Simulation summary

r2SCAN meta-GGA gives Mn replacing Si at the Ti-terminated TiN(111)/C54 TiSi<sub>2</sub>(001) coincidence interface (interfacial area of 1.38 nm² per solute, 7:19 surface-cell matching, rotated 4.2°, strains of -3.1% and -3.6% applied to TiN, a the shortest and c the longest lattice axis) (remark: not checked against measurements; an idealized interface, with no sites tried inside the TiN; may depend strongly on the coverage; the host has moments that may be an artifact; the interface was relaxed in a higher electronic state; the conductor would break within itself first) a free-surface segregation energy from a substitutional site in bulk TiSi<sub>2</sub> (negative if bound), solute on the TiSi<sub>2</sub> fracture surface of -1.75 eV. r2SCAN meta-GGA gives Mo replacing Ti at the Si-terminated 3C-SiC(111)/C54 TiSi<sub>2</sub>(001) coincidence interface (interfacial area of 0.59 nm² per solute, 3:7 surface-cell matching, rotated 10.7°, strains of 1.6% and 1% applied to SiC, a the shortest and c the longest lattice axis) (remark: not checked against measurements; an idealized interface, with no sites tried inside the SiC) a free-surface segregation energy from a substitutional site in bulk TiSi<sub>2</sub> (negative if bound), solute on the TiSi<sub>2</sub> fracture surface of 0.17 eV.